DFT-LDA predicts that tin on the arsenic site in Al4P3As (I-42m, no. 121) (1-in-4 doping, with -0.5% equibiaxial strain parallel to (001)) (remark: doubtful) has a total spin magnetic moment of the cell of 0.296 Bohr magnetons and a largest atomic spin magnetic moment of 0.052 Bohr magnetons.

r2SCAN meta-GGA gives lead on the aluminum site (site 1 of 2) in YTiAl2O6 (R3, no. 146) (x_Pb = 25%) a total spin magnetic moment of the cell of 1 Bohr magnetons.

DFT (PBEsol) gives the neutral indium vacancy in IGZO (R3m, no. 160) (28-atom supercell) a total spin magnetic moment of the cell of 3 Bohr magnetons and a largest atomic spin magnetic moment of 0.442 Bohr magnetons.

rSCAN gives the neutral phosphorus vacancy in zinc-blende boron phosphide (F-43m, no. 216) (54-atom supercell) a total spin magnetic moment of the cell of 0.926 Bohr magnetons and a largest atomic spin magnetic moment of 0.100 Bohr magnetons.

rSCAN gives the neutral silicon vacancy in α-cristobalite silica (24-atom supercell) a total spin magnetic moment of the cell of 4 Bohr magnetons and a largest atomic spin magnetic moment of 0.818 Bohr magnetons.

r2SCAN+rVV10 gives the neutral cadmium vacancy in CdHgS2 (R3m, no. 160) (28-atom supercell) (remark: doubtful: the moment doesn't fit the electron count, so bands are partly filled on this k-mesh) a total spin magnetic moment of the cell of 0.705 Bohr magnetons and a largest atomic spin magnetic moment of 0.069 Bohr magnetons.

DFT (PBE) predicts that calcium on the scandium site (site 2 of 2) in ScAl3N4 (Cm, no. 8) (1 in every 4 substituted) has a total spin magnetic moment of the cell of 0.997 Bohr magnetons and a largest atomic spin magnetic moment of 0.356 Bohr magnetons.

DFT (PBE) gives Sn substituting for P (site 1 of 3) in Ga3Al3P5As (Pmm2) (1 in 10) (remark: doubtful) a total spin magnetic moment of the cell of 0.313 Bohr magnetons and a largest atomic spin magnetic moment of 0.058 Bohr magnetons.

DFT (PBE) predicts that selenium on the phosphorus site (next to 2 Al and 2 Ga) in GaAl3N2P2 (Pm, no. 6) (1 in every 8 substituted) (remark: doubtful) has a total spin magnetic moment of the cell of 0.282 Bohr magnetons and a largest atomic spin magnetic moment of 0.008 Bohr magnetons.

DFT (PBE) predicts that the neutral zinc vacancy (site 3 of 3) in MgCd2Zn3O6 (P3m1, no. 156) (36-atom supercell) (remark: doubtful: the moment doesn't fit the electron count, so bands are partly filled on this k-mesh) has a total spin magnetic moment of the cell of 1.1 Bohr magnetons and a largest atomic spin magnetic moment of 0.277 Bohr magnetons.

DFT-LDA predicts that the neutral nitrogen vacancy (site 4 of 6) in GaAlN2 (Cm, no. 8) (36-atom supercell) (remark: doubtful) has a total spin magnetic moment of the cell of 0.389 Bohr magnetons and a largest atomic spin magnetic moment of 0.134 Bohr magnetons.

DFT-LDA predicts that antimony on the tungsten site in WMoS2Se2 (P-6m2, no. 187) (1 in every 4 substituted) (remark: doubtful) has a total spin magnetic moment of the cell of 0.000 Bohr magnetons and a largest atomic spin magnetic moment of 0.000 Bohr magnetons.

r2SCAN meta-GGA gives the neutral phosphorus vacancy (next to 3 Al and 1 Ga) in GaAl4P5 (Imm2, no. 44) (30-atom supercell) a total spin magnetic moment of the cell of 1 Bohr magnetons and a largest atomic spin magnetic moment of 0.090 Bohr magnetons.

DFT (PBEsol) gives cobalt on the manganese site in magnesium manganite (Fddd, no. 70) (1 in every 8 substituted) a total spin magnetic moment of the cell of 2 Bohr magnetons and a largest atomic spin magnetic moment of 3.477 Bohr magnetons.

PW91 predicts that phosphorus on the oxygen site in KSrCO3F (P-6m2, no. 187) (1 in every 18 substituted) has a total spin magnetic moment of the cell of 1 Bohr magnetons and a largest atomic spin magnetic moment of 0.714 Bohr magnetons.

DFT (PBEsol) gives iodine on the tellurium site (next to 3 Cd and 1 Mn) in Cd3MnTe4 (Pmm2, no. 25) (1 in every 16 substituted) (remark: doubtful) a total spin magnetic moment of the cell of 0.086 Bohr magnetons and a largest atomic spin magnetic moment of 4.011 Bohr magnetons.

DFT (PBE) gives the neutral phosphorus vacancy (next to 3 Al and 1 In) in CuPt-ordered InAlP2 (R3m, no. 160) (28-atom supercell) a total spin magnetic moment of the cell of 1 Bohr magnetons and a largest atomic spin magnetic moment of 0.049 Bohr magnetons.

DFT-LDA predicts that iodine on the sulfur site (site 1 of 3) in hafnium trisulfide (P2_1/m, no. 11) (4.17% I-doped, under +1.5% (001) epitaxial strain) (remark: doubtful) has a total spin magnetic moment of the cell of 0.214 Bohr magnetons and a largest atomic spin magnetic moment of 0.072 Bohr magnetons.

optB88-vdW predicts that Mn substituting for Al in AlTlS2 (P63/mmc) (1 in 8) has a total spin magnetic moment of the cell of 3.989 Bohr magnetons and a largest atomic spin magnetic moment of 3.702 Bohr magnetons.

revPBE gives La substituting for Sr in Sr (Fm-3m) (12.5% La) (remark: doubtful) a total spin magnetic moment of the cell of 1.094 Bohr magnetons.

DFT (PBE) gives In substituting for Zn (site 1 of 3) in CdZn3S2Se2 (P3m1) (16.7% In) (remark: doubtful) a total spin magnetic moment of the cell of 0.463 Bohr magnetons and a largest atomic spin magnetic moment of 0.071 Bohr magnetons.

DFT-LDA predicts that the neutral barium self-interstitial in BaPbTi2O6 (I4mm, no. 107) (30-atom supercell) (remark: doubtful) has a total spin magnetic moment of the cell of 0.196 Bohr magnetons and a largest atomic spin magnetic moment of 0.041 Bohr magnetons.

DFT-LDA predicts that N substituting for O in SnO (Pmn21) (1 in 16) (remark: doubtful) has a total spin magnetic moment of the cell of 0.009 Bohr magnetons and a largest atomic spin magnetic moment of 0.001 Bohr magnetons.

DFT (PBEsol) gives a neutral Ba vacancy in BaAl2B2O7 (R32) (48-atom cell) a total spin magnetic moment of the cell of 1.986 Bohr magnetons and a largest atomic spin magnetic moment of 0.139 Bohr magnetons.

HSE06 hybrid DFT predicts that chlorine on the oxygen site (site 6 of 6) in Ba2SrTi3O9 (P4mm, no. 99) (x_Cl = 11.1%) (remark: doubtful) has a total spin magnetic moment of the cell of 0.998 Bohr magnetons and a largest atomic spin magnetic moment of 0.452 Bohr magnetons.

DFT (PBEsol) predicts that zinc on the bismuth site (site 2 of 2) in MgBi2TiS6 (R3, no. 146) (1 in every 6 substituted) (remark: doubtful) has a total spin magnetic moment of the cell of 0.237 Bohr magnetons and a largest atomic spin magnetic moment of 0.014 Bohr magnetons.

DFT (PBE) predicts that cadmium on the indium site in InGa2AsSb2 (I-4m2, no. 119) (1 in every 5 substituted) (remark: doubtful) has a total spin magnetic moment of the cell of 0.158 Bohr magnetons and a largest atomic spin magnetic moment of 0.020 Bohr magnetons.

mBJ gives lead on the scandium site in zinc-blende scandium nitride (F-43m, no. 216) (1 in every 16 substituted) a total spin magnetic moment of the cell of 1 Bohr magnetons and a largest atomic spin magnetic moment of 0.171 Bohr magnetons.

DFT (PBE) predicts that a neutral Hf vacancy in anatase HfO2 (I41/amd) (30-atom cell) has a total spin magnetic moment of the cell of 4 Bohr magnetons and a largest atomic spin magnetic moment of 0.569 Bohr magnetons.

DFT (PBE) predicts that aluminum on the beryllium site in α-quartz beryllium fluoride (1 in every 9 substituted) has a total spin magnetic moment of the cell of 1 Bohr magnetons and a largest atomic spin magnetic moment of 0.091 Bohr magnetons.

B3LYP gives arsenic on the carbon site (next to 1 Si and 3 Ti) in TiSiC2 (P3m1, no. 156) (at a (0001) biaxial strain of -1.5% (ordered structure's axes), site fraction 1/16) (remark: doubtful) a total spin magnetic moment of the cell of 0.500 Bohr magnetons and a largest atomic spin magnetic moment of 0.116 Bohr magnetons.

mBJ gives selenium on the phosphorus site in Al4P3N (P-43m, no. 215) (1 in every 12 substituted) (remark: doubtful) a total spin magnetic moment of the cell of 0.322 Bohr magnetons and a largest atomic spin magnetic moment of 0.008 Bohr magnetons.